crystal  space group  theory  result
trigonal RbNpP2O8  P-3  r²SCAN shifted to the HSE06 gap  n(E ⊥ c) at 589 nm 1.78; real part of the refractive index for E ∥ c at 589 nm 1.81
monoclinic InMgCsAs2  C2/m  r²SCAN+rVV10 shifted to the HSE06 gap  n at 589 nm along the indicatrix axis 24° from the crystallographic c axis 2.90; refractive index along the b axis at 589 nm 3.09; refractive index n at 33° from [100] (λ = 589 nm) 3.17
rhombohedral AmMn3Ra4O12  R-3m  r²SCAN+U shifted to the HSE06 gap  n(E ⊥ c) at 589 nm 2.31; real part of the refractive index for E ∥ c at 589 nm 2.41
triclinic TiIn2KBr6  P-1  r²SCAN+U+rVV10 shifted to the HSE06 gap  refractive index n at 31° from [100] (λ = 589 nm) 2.09; n at 589 nm along the indicatrix axis 7° from the crystallographic c axis 2.13; refractive index at 589 nm for light polarized at 28° to b 2.18
orthorhombic yttrium oxytelluride  Fddd  r²SCAN shifted to the HSE06 gap  a-axis refractive index at 589 nm 2.49; refractive index along the b axis at 589 nm 2.55; real part of the refractive index for E ∥ c at 589 nm 2.70
rhombohedral MoNa6Br12  R-3  r²SCAN+rVV10 shifted to the HSE06 gap  n(E ⊥ c) at 589 nm 0.54; real part of the refractive index for E ∥ c at 589 nm 0.31
Cs2Tb6N2Te7  C2/m  r²SCAN+rVV10 shifted to the HSE06 gap  refractive index along the b axis at 589 nm 2.87; refractive index at 589 nm nearly normal to the bc plane 2.76; n at 589 nm along the indicatrix axis 4° from the crystallographic c axis 2.95
Sr3(SH)4S  P-3m1  r²SCAN+rVV10 shifted to the HSE06 gap  n(E ⊥ c) at 589 nm 1.92; real part of the refractive index for E ∥ c at 589 nm 1.90
triclinic AgBrCl6  P-1  r²SCAN+rVV10 shifted to the HSE06 gap  refractive index n at 43° from [100] (λ = 589 nm) 2.21; refractive index at 589 nm for light polarized at 38° to b 2.04; n at 589 nm along the indicatrix axis 30° from the crystallographic c axis 3.22
monoclinic CeK2I2Cl4  C2/m  r²SCAN+rVV10 shifted to the HSE06 gap  refractive index along the b axis at 589 nm 1.94; n at 589 nm along the indicatrix axis 15° from the crystallographic c axis 1.96; refractive index n at 50° from [100] (λ = 589 nm) 2.27
trigonal CdRbAsF6  P312  r²SCAN shifted to the HSE06 gap  n(E ⊥ c) at 589 nm 1.57; real part of the refractive index for E ∥ c at 589 nm 1.53
SrSeO4  P21/c  r²SCAN shifted to the HSE06 gap  refractive index along the b axis at 589 nm 1.71; n(589 nm) nearly ⊥ ab 1.72; refractive index n at 8° from [100] (λ = 589 nm) 1.76